Fe$_{2}$Al, (0001) slab, parent-cubic {111} orientation, thickness of about 10 Å, with replacement of the outermost iron by cobalt by PBEsol+DMFT → theoretical band gap 0.00 eV
TiNiSi$_{4}$ in C2/m, neutral Ni$_\text{Ti}$, vs. pure elements, 36 atoms/cell by BEEF-vdW (remark: doubtful: it includes the strain energy of another functional's geometry) → formation energy 1.76 eV
LaAuAs in P6$_{3}$/mmc, (11$\bar{2}$0) facet, 4.4 Å thin film by vdW-DF → work function 3.53 eV
ScZrAl in I4mm by hybrid DFT (HSE06) → density of states within about 0.2 eV of the Fermi level 0.559 states/eV per atom, mean Fermi velocity 4.476 10⁵ m/s
Sc$_{6}$IrAs$_{2}$ in P$\bar{6}$2m, (10$\bar{1}$0) facet, 12.6 Å thin film by hybrid DFT (HSE06) → work function 2.98 eV
inverse Heusler Fe$_{2}$NiGa, (110) facet, 6.0 Å thin film by hybrid DFT (HSE06) → magnetic moment 1.65 μB per atom
V4W3 in I4/mmm, (101) surface, 9.1 Å film by r²SCAN+SOC → work function 3.99 eV
CrIrAl$_{2}$ in Fm$\bar{3}$m, (110) facet, 4.2 Å thin film by BEEF-vdW → magnetic moment 0.99 μB per atom
Zr$_{2}$Rh$_{2}$Ag in P4/mbm by SevenNet-l3i5 (machine-learned potential) → formation energy -0.64 eV per atom
Cs2InF5 in P4/mmm, neutral F vacancy (5-fold site), 32-atom cell by hybrid DFT (HSE06) → mean outward shift of the defect site's first shell of neighbours -0.187 Å, largest shift of a host atom 0.187 Å
Ca$_{2}$ScPd$_{3}$ in P4/mmm by r²SCAN+SOC → formation energy -0.76 eV per atom
tetragonal YSi$_{2}$, vanadium-on-Y substitution, 1 of 10 replaced by DFT (r2SCAN) (remark: doubtful: it includes the strain energy of another functional's geometry) → substitution energy 3.24 eV
half-Heusler ZrPdGe in F$\bar{4}$3m by DFT (LDA) → theoretical widest gap near the Fermi level 0.660 eV, theoretical gap between filled and empty levels 0.660 eV
LaCu$_{2}$Zn$_{2}$ in I4/mmm, Co$_\text{Cu}$, 1 of 10 replaced by HISS → density of states within about 0.4 eV of the Fermi level 0.479 states/eV per atom
BiInO$_{3}$ in Pnma, Si$_\text{Bi}$, 1 of 8 replaced by DFT-PBEsol → theoretical widest gap near the Fermi level 2.274 eV, theoretical gap between filled and empty levels 0.000 eV
RuCu$_{2}$Al$_{3}$ in P4/mmm by HSE12s → theoretical band gap 0.00 eV
Sc$_{2}$Sb in P4/nmm, (101) facet, 14.7 Å thin film by HISS+SOC → theoretical band gap 0.00 eV
Mg$_{3}$YZn$_{3}$ in P6$_{3}$/m, (0001) facet, 11.4 Å thin film by hybrid DFT (HSE06) → density of states within about 0.2 eV of the Fermi level 0.471 states/eV per atom
MgPb2SnSe4 in P-1, Cl substituting for Se (next to 1 Mg, 3 Pb and 2 Sn), 1 in 16 by DFT (r2SCAN) → substitution energy 0.00 eV
Cd$_{2}$SnSiAs$_{4}$ in I$\bar{4}$, (100) facet, 12.0 Å thin film by DFT-PBEsol → surface energy 0.67 J/m²
LiFePb$_{2}$O$_{6}$, (010) slab, thickness ≈ 8 Å, indices referred to the ordered cell, Zr substituted for the outermost Pb by BEEF-vdW → magnetic moment 0.26 μB per atom
cubic TiAl$_{3}$, (111) facet, 11.4 Å thin film by r²SCAN+rVV10 (remark: doubtful: it includes the strain energy of another functional's geometry) → surface energy 1.26 J/m²
GaAl$_{5}$P$_{6}$ in R3, neutral V$_\text{P}$ (site 2 of 4), vs. pure elements, 48 atoms/cell by DFT (LDA) (remark: doubtful: it includes the strain energy of another functional's geometry) → formation energy 4.58 eV
In$_{2}$TeSe in R$\bar{3}$m, (11$\bar{2}$0) facet, 4.2 Å thin film by WC (remark: doubtful: it includes the strain energy of another functional's geometry) → surface energy 0.33 J/m²